Computed values

We ran DFT (r2SCAN) on LaNiRhGaSb (P4/nmm) and found that its nearest neighbours (Ni–Ga) is 2.46 Å, its nearest neighbours (Ni–Sb) is 2.49 Å, its nearest neighbours (Rh–Sb) is 2.63 Å and its nearest neighbours (La–Ga) is 3.23 Å. We ran r2SCAN+U+rVV10 on CsFe2Cl8 (C2/m) and found that its nearest neighbours (Fe–Cl) is 2.17 Å and its nearest neighbours (Cs–Cl) is 3.50 Å. We ran DFT (r2SCAN) on tetragonal Rh4Pt5Zn (P4/mmm) and found that its nearest neighbours (Pt–Zn) is 2.68 Å and its nearest neighbours (Rh–Pt) is 2.73 Å. We ran r2SCAN+rVV10 on monoclinic RaTeSe2 (Pm) and found that its nearest neighbours (Te–Se) is 2.62 Å and its nearest neighbours (Ra–Se) is 3.48 Å. We ran DFT (r2SCAN) on CuMn4S8 (F-43m) and found that its nearest neighbours (Cu–S) is 2.25 Å and its nearest neighbours (Mn–S) is 2.35 Å. When monoclinic Ca2TiO(PO4)2 (Cc) is calculated with DFT (r2SCAN), the nearest neighbours (P–O) is 1.51 Å, the nearest neighbours (Ti–O) is 1.75 Å and the nearest neighbours (Ca–O) is 2.39 Å. We ran DFT (r2SCAN) on monoclinic ThB2O5 (C2/c) and found that its nearest neighbours (B–O) is 1.36 Å and its nearest neighbours (Th–O) is 2.34 Å. When orthorhombic Yb2CdSb2 (Cmc2_1) is calculated with r2SCAN+rVV10, the nearest neighbours (Cd–Sb) is 2.82 Å and the nearest neighbours (Yb–Sb) is 3.11 Å. When trigonal Mn2CrO6 (P-31m) is calculated with r2SCAN+U, the nearest neighbours (Mn–O) is 1.88 Å and the nearest neighbours (Cr–O) is 1.94 Å. We ran r2SCAN+rVV10 on InTe (P-6m2) and found that its nearest neighbours (In–In) is 2.78 Å and its nearest neighbours (In–Te) is 2.85 Å. We ran DFT (r2SCAN) on BaPt2Ge2 (Cmcm) and found that its nearest neighbours (Pt–Ge) is 2.48 Å and its nearest neighbours (Ba–Ge) is 3.32 Å. When monoclinic BaCrUO6 (C2) is calculated with r2SCAN+U, the nearest neighbours (Cr–O) is 1.83 Å, the nearest neighbours (U–O) is 2.03 Å and the nearest neighbours (Ba–O) is 2.70 Å. When AuAs2 (Pnnm) is calculated with DFT (r2SCAN), the nearest neighbours (As–As) is 2.45 Å and the nearest neighbours (Au–As) is 2.59 Å. When cubic TiTa2Nb (F-43m) is calculated with DFT (r2SCAN), the nearest neighbours (Ta–Ta) is 2.85 Å, the nearest neighbours (Ti–Nb) is 2.85 Å and the nearest neighbours (Ti–Ta) is 2.85 Å. We ran DFT (r2SCAN) on orthorhombic Cu2PdSn (Pmmn) and found that its nearest neighbours (Cu–Cu) is 2.64 Å, its nearest neighbours (Cu–Sn) is 2.70 Å and its nearest neighbours (Cu–Pd) is 2.72 Å. When orthorhombic Gd3BiO4Cl4 (Amm2) is calculated with DFT (r2SCAN), the nearest neighbours (Bi–O) is 2.24 Å, the nearest neighbours (Gd–O) is 2.27 Å and the nearest neighbours (Gd–Cl) is 3.01 Å.